At the GGA-PBE level, OsVLi$_2$O$_6$ (R3, rhombohedral) shows a volume of 9.8 Å³/atom.

According to r2SCAN meta-GGA, Cs$_2$Ge$_2$Cl$_3$I$_3$ (P$\bar{4}$m2, tetragonal) has an electron effective mass of 0.12 m_e.

At the GGA-PBEsol level, Ti$_3$SrBa$_2$O$_9$ (Cmmm, orthorhombic) (under uniaxial strain of +1.2% in the [100] direction) shows a calculated smallest direct gap of 1.909 eV.

At the DFT-LDA level, Fe2SeS (Pmc21) shows a shear modulus (Hill average) of 86.25 GPa and a Young's modulus (Hill average) of 222.5 GPa.